crystal; symmetry; case; functional; remark; result
monoclinic Ga2O3; -; Li(Ga)–Be(Ga), charge 0, spin 1/2, on the Ga site with 4 O at a mean 1.84 Å and the Ga site with 4 O at a mean 1.84 Å, about C1 symmetry, nucleus: Ga with 4 O at 1.82 to 1.87 Å, 1.87 Å from the atom with the most spin; HSE06; -; "⁶⁹Ga nuclear quadrupole coupling eQV_zz/h -20.9 MHz; asymmetry of the EFG tensor 0.59; net unpaired spin inside the atomic Voronoi polyhedron -0.004 electrons; atomic s spin population ρ_s (PAW sphere) -0.004 electrons; atomic p spin population ρ_p (PAW sphere) -0.007 electrons; atomic d spin population ρ_d (PAW sphere) 0.005 electrons"
wurtzite GaN; P63mc; Sn(Ga)–Ca(Ga), charge +1, spin 1/2, about C1 symmetry, nucleus: Ga with 4 N at 1.92 to 1.95 Å, 1.95 Å from the atom with the most spin; DD-PBE0 on HSE06 geometries; -; "⁶⁹Ga nuclear quadrupole coupling eQV_zz/h 19.2 MHz; net unpaired spin inside the atomic Voronoi polyhedron -0.007 electrons"
monoclinic ZrO2; P21/c; Ga on Zr's site next to N on O's site, charge -1, spin 1/2, on the O site with 3 Zr at a mean 2.09 Å, about C1 symmetry, nucleus: Ga with 5 O at 1.93 to 2.16 Å and 1 N at 1.98 Å, part of the defect, 1.98 Å from the atom with the most spin; DD-PBE0 on HSE06 geometries; this charge is never the stable one; "⁶⁹Ga nuclear quadrupole coupling eQV_zz/h -17.8 MHz; net unpaired spin inside the atomic Voronoi polyhedron -0.005 electrons"
InGaZnO4; P2/m; Zn(Ga)–Sn(Ga), Ga and Zn ordered in rows, charge +1, spin 1/2, about C1 symmetry, nucleus: Ga with 5 O at 1.85 to 2.15 Å, 1.94 Å from the atom with the most spin; DD-PBE0 on HSE06 geometries; -; "⁶⁹Ga nuclear quadrupole coupling eQV_zz/h 19.4 MHz; net unpaired spin inside the atomic Voronoi polyhedron -0.010 electrons"